First-principles data

a-InGaZnO4 (low density, 5.24 g/cc), In atom (with a share of the trapped electrons; neighbours O at 2.03, 2.19 and 2.20 Å; nearest metal In at 2.77 Å; 1.98 Å from the defect) at an O vacancy (charge 0; the missing O was bonded to 3 In and 1 Zn; nearest metals In at 1.5 Å, In at 2.0 Å, Zn at 2.8 Å, In at 2.8 Å and In at 3.3 Å)
functional: HSE06 on r2SCAN geometries
remark: such values missed their lab check, which had only other elements; a learned potential made the glass
¹¹⁵In nuclear quadrupole coupling constant (C_Q): -425 MHz
quadrupole asymmetry parameter η: 0.15